DFT results

Compound	Symmetry	Case	Method	Remark	Result
monoclinic WZr$_{2}$SnS$_{8}$	C2/m	-	DFT-PBE	-	formation energy -0.94 eV per atom
hexagonal WMoS$_{2}$Se$_{2}$	P$\bar{6}$m2	+1% strain along [1$\bar{1}$00], no Poisson relaxation	GFN1-xTB (tight binding)	doubtful: it relaxed to a cell whose proportions differ from the given one's by over 8%	mean electron effective mass 0.82 electron masses
orthorhombic Pt$_{3}$Zn$_{3}$Sn$_{2}$	Pmm2	uniaxial strain ∥ [100]: +1%	DFT-r2SCAN	-	density of states within about 0.2 eV of the Fermi level 0.274 states/eV per atom; energy relative to the unstrained cell 0.235 meV/atom; uniaxial stress, positive in tension 0.297 GPa
CdI2	-	sheet	DFT-PBE	-	ionization potential 6.41 eV